First-principles data

1. InGaZnO4 (amorphous, low density, 5.53 g/cm³), In atom (neighbours O at 2.02, 2.07, 2.08 and 2.10 Å; nearest metal Zn at 3.20 Å; 4.49 Å from the defect) at an O vacancy holding one H (charge 0; as H on metal; the missing O was bonded to 1 In and 2 Zn; nearest metals Zn at 1.3 Å, Zn at 2.1 Å, In at 2.1 Å, Ga at 3.1 Å and Zn at 3.7 Å): r²SCAN (remark: not checked against measurements; a learned potential made the glass; it may ionize in a larger cell; this method's Ga and In couplings were 30 to 70% too small in two measured radicals; the isotropic part lacks core polarization; this form is never the stable one in HSE06) ¹¹⁵In isotropic hyperfine coupling constant 152 MHz, principal hyperfine parameter Aii of ¹¹⁵In (smallest in magnitude) 150 MHz, intermediate-magnitude principal value of the ¹¹⁵In hyperfine tensor 151 MHz, ¹¹⁵In HFCC (largest-magnitude principal component) 155 MHz